[GGA-PBEsol] ZrGe2O6 in Cm (remark: doubtful): hole eff. mass (directional harmonic avg.) = 2.748 m_e
[GGA-PBEsol] Sc3PdNi2 in P4/mmm: phonon-induced electrical resistivity parallel to the basal plane at 300 K = 10.33 μΩ-cm, phonon contribution to the c-axis resistivity at 300 K = 10.90 μΩ-cm, EPC constant λ = 0.290, electron MFP at 300 K = 8.072 nm